Formula & System & Theory & Remark & Result \\
\hline
bare InP(110) & surface In atom (bonded to 3 P, and to O of the adsorbate; 0.4 Å below the adsorbate-free surface's top heavy atom) beside intact adsorbed RuO4, coverage 0.68 per nm² & PBEsol ΔSCF on r2SCAN+rVV10 geometries & its lab check passed, but had no case like this; partly dissociated, with a bond stretched by over 18%; at best metastable, as a reacted form is lower & XPS chemical shift of In 3d5/2 from the substrate component -0.16 eV \\
amorphous InGaZnO4 with 6.9 OH per nm² & surface In atom (bonded to 4 O; 1.2 Å below the adsorbate-free surface's top heavy atom) beside the adsorbed product of the step O-H* + O-ZnEt* → (O)2Zn* + C2H6 (earlier: ZnEt2 binds at O-H and loses Et as C2H6), coverage 0.86 per nm² & r2SCAN ΔSCF on r2SCAN+rVV10 geometries & its lab check passed, but had no case like this; one small patch, and a learned potential made the glass; the surface is metastable, as it has a lower form; the product may have lower forms & XPS chemical shift of In 3d5/2 from the substrate component 0.69 eV; In 3d5/2 CLS in the initial-state approximation, relative to the substrate peak 0.45 eV; core-hole screening contribution to the In 3d5/2 BE shift relative to the substrate signal 0.24 eV \\
(110) surface of molybdenum with a 2×1 superstructure of oxygen in threefold hollows at half-monolayer coverage & In atom (in C2H6In; bonded to 2 C, and to 2 O of the surface) of the adsorbed product of the step InMe3 → InMe2* + Me*, coverage 0.89 per nm² & r2SCAN ΔSCF on r2SCAN+rVV10 geometries & not checked against measurements; the product may have lower forms & work-function-corrected In 3d5/2 core-level shift relative to In bonded to 3 C in gaseous InMe3 (adsorbate-free surface Φ added) -0.21 eV; initial-state part of the In 3d5/2 shift (relative to In bonded to 3 C in gaseous InMe3, after adding the adsorbate-free surface's work function) 1.70 eV; final-state (screening) part of the In 3d5/2 shift (relative to In bonded to 3 C in gaseous InMe3, after adding the adsorbate-free surface's work function) -1.91 eV \\
In₂O₃(111) (bixbyite, clean surface) & surface In atom (bonded to 5 O, and to N of the adsorbate; 1.0 Å below the adsorbate-free surface's top heavy atom; one of 2 alike) beside intact adsorbed HfCp(NMe2)3, coverage 0.56 per nm² & HSE06 ΔSCF on r2SCAN+rVV10 geometries & its lab check passed, but had no case like this; at best metastable, as a reacted form is lower & XPS chemical shift of In 3d5/2 from the substrate component 0.10 eV \\
Br/Si(100)-(2×1) (1 ML, one Br per dimer atom) & In atom (in C2H6In; bonded to 2 C, and to Br of the surface) of reacted InMe3 (split into C2H6BrIn (with Br from the slab, with no bond to the surface) and CH3 (on Si)), coverage 0.85 per nm² & r2SCAN ΔSCF on r2SCAN+rVV10 geometries & not checked against measurements; other products may be lower & BE(In 3d5/2) − BE(In 3d5/2, In bonded to 3 C in gaseous InMe3) -0.60 eV; In 3d5/2 initial-state shift vs. In bonded to 3 C in gas-phase InMe3 0.76 eV; ΔBE_FS of In 3d5/2 relative to In bonded to 3 C in gaseous TMIn -1.36 eV \\